Computed values

| formula | space group | case | theory | lowest optical phonon at the zone centre (negative if imaginary) [cm⁻¹] |
|---|---|---|---|---|
| triclinic C₁₀H₄N₂S₂ | P1̄, no. 2 | 2 GPa | rVV10 | 68.83 |
| cubic V-Pd-Ga compound V₆PdGa | Pm3̄, no. 200 | - | MACE-MPA-0 (machine-learned potential) | 90.18 |